compound  system  functional  remark  CBM depth below vacuum [eV]
In₂GaSe₃  free-standing 2D crystal, +0.5% uniaxial strain along a shortest lattice vector  DFT-PBEsol  -  4.26
Sc₂SeTe₂  free-standing 2D crystal  DFT-PBE  doubtful  4.68
MoSe₂  free-standing 2D crystal, +0.75% biaxial strain in its plane  DFT-PBEsol  -  3.89
InGaSSe  free-standing 2D crystal, +0.75% biaxial strain in its plane  DFT-PBE  doubtful  4.79